CCHCHCHCC(a) → CCHCHCHC(a) + C(a) on the ruthenium (0001) surface
functional: RPBE//rev-vdW-DF2
reaction barrier measured from the adsorbed reactant: 0.65 eV